DFT results

We ran DFT-r2SCAN on the rhombohedral Mg3Au2Ag2 (11-20) surface [R-3m] (9.2 Å film) (remark: doubtful) and found that its electronic DOS in a window of about ±0.2 eV centered on the Fermi energy is 0.288 states/eV per atom.

When the monoclinic TaNbMoP3 (010) surface [Cm] (9.8 Å film) is calculated with AM05, the electronic DOS in a window of about ±0.2 eV centered on the Fermi energy is 0.627 states/eV per atom.